First-principles data

Compound	Space group	System	Functional	Result
trigonal NbTaTi	P3m1	neutral Ta-site vacancy, calculated in a cell of 27 atoms	HISS	near-Fermi-level density of states (DOS, window half-width ≈ 0.4 eV) 0.971 states/eV per atom
NbW3Mo2	P4/mmm	neutral W vacancy (next to 4 Mo and 4 W), 24-atom cell	r2SCAN+D3(BJ)+SOC	near-Fermi-level density of states (DOS, window half-width ≈ 0.4 eV) 0.594 states/eV per atom
orthorhombic Zr₃S	Cmcm	Cl replacing S, substitution level 1/6	DFT-PBEsol	near-Fermi-level density of states (DOS, window half-width ≈ 0.4 eV) 0.739 states/eV per atom
monoclinic Al₂NiPtCo₄	C2/m	-	DFT-r2SCAN	near-Fermi-level density of states (DOS, window half-width ≈ 0.4 eV) 0.779 states/eV per atom; spin polarisation in the vicinity of the Fermi level -60.53 %; largest atomic spin magnetic moment 1.661 μB